Computed values

pristine TiN(100), reaction RuO4 → RuO3* + O* at a full inhibitor layer of pyrrole (bound by pyrrole → C4H4N* + ½ H2; 3.9 per nm²), less one molecule per cell,, lateral cell area 1.78 nm², under 10 Pa of gas by transition-state theory on r2SCAN+rVV10 (remark: not checked against measurements; an unconfirmed saddle; other bonds change too; the inhibitors move aside, over an unknown barrier; with estimated vibrations) → log10 of the reverse rate constant in s⁻¹ at 250 °C -10.2
amorphous Si3N4 with 4.3 NH2 and 4.3 NH per nm², reaction NH2* + aniline → NHPh* + NH3, 1.16 nm² cell, gas at 10 Pa by transition-state theory on r2SCAN+rVV10 (remark: this method missed its lab check on sticking probabilities; its edge-sharing tetrahedra may be unusually reactive; one patch of a glass that a learned potential made; the slab has a lower form; with estimated vibrations) → log10 of the reverse rate constant in s⁻¹ at 250 °C -4.1, log10 of the reaction probability at 250 °C -15.4
clean NiSi(010) (Pnma setting, b the shortest axis), reaction HfCl4 → HfCl3* + Cl* (with further changes of bonds), lateral cell area 1.13 nm², under 10 Pa of gas by transition-state theory on r2SCAN+rVV10 (remark: this method missed its lab check on sticking probabilities; other bonds change too; the product is barely a minimum; the slab has a lower form) → log10 of the reverse rate constant in s⁻¹ at 250 °C 12.2
Cu (111), bare, reaction HfCl4 → HfCl3* + Cl* at a full inhibitor layer of acetylacetone (enol) (bound by Hacac → C5H7O2* + ½ H2; 2.7 per nm²), less one molecule per cell,, lateral cell area 1.48 nm², under 10 Pa of gas by transition-state theory on rev-vdW-DF2//r2SCAN+rVV10 (remark: not checked against measurements; with estimated vibrations) → log10 of the reverse rate constant in s⁻¹ at 250 °C 11.4
amorphous HfO2 with 6.7 OH per nm², reaction [C2H5O]* + MoO2Cl2 → Cl* + [C2H5O]MoO2Cl at a full inhibitor layer of ethanol (bound by EtOH + OH* → C2H5O* + H2O; 5.9 per nm²), 1.19 nm² cell, gas at 10 Pa by transition-state theory on rev-vdW-DF2//r2SCAN+rVV10 (remark: not checked against measurements; from a constrained structure, not a true saddle; in the adsorbed product the ligand only bridges to the surface; one patch of a glass that a learned potential made; the constraint may raise the top; with estimated vibrations) → log10 of the reverse rate constant in s⁻¹ at 400 °C 11.9
bare Ru(0001), reaction Ru(EtCp)2 → C14H17Ru* + H* (by C-H scission; Ru(EtCp)2 = bis(ethylcyclopentadienyl)ruthenium) at a full inhibitor layer of N,N-dimethylaniline (bound by PhNMe2 → C8H10N* + ½ H2; 1.9 per nm²), less one molecule per cell,, 1.57 nm² cell, gas at 10 Pa by transition-state theory on rev-vdW-DF2//r2SCAN+rVV10 (remark: not checked against measurements; from a constrained structure, not a true saddle; with estimated vibrations) → log10 of the reverse rate constant in s⁻¹ at 250 °C 6.8, log10 of the reaction probability at 250 °C 0.0
Mo (110), bare, reaction MoO2(acac)2 → C10H13MoO6* + H* (by C-H scission; MoO2(acac)2 = bis(acetylacetonato)dioxomolybdenum) at a full inhibitor layer of bis(dimethylamino)dimethylsilane (bound by SiMe2(NMe2)2 → SiC6H17N2* + ½ H2; 2.0 per nm²), lateral cell area 1.54 nm², under 10 Pa of gas by transition-state theory on optB88-vdW//r2SCAN+rVV10 (remark: not checked against measurements; a product has no bond to the surface, and might desorb; the inhibitors move aside, over an unknown barrier; with estimated vibrations) → log10 of the reverse rate constant in s⁻¹ at 250 °C 4.2
O-Mo(NMe2)3* on amorphous Al2O3 (7.2 OH nm⁻²) formed from Mo(NMe2)4 and O-H* by HNMe2 elimination, reaction Mo(NMe2)3* + H2 → MoH(NMe2)2* + HNMe2, lateral cell area 1.11 nm², under 10 Pa of gas by transition-state theory on HSE06-D3(BJ)//r2SCAN+rVV10 (remark: not checked against measurements; a spin crossing wasn't calculated; a structure isn't fully relaxed; one patch of a glass that a learned potential made; the path was followed in a higher electronic state; the precursor's own reaction is doubtful; the slab has a lower form) → log10 of the reverse rate constant in s⁻¹ at 250 °C -1.2, log10 of the reaction probability at 250 °C -9.0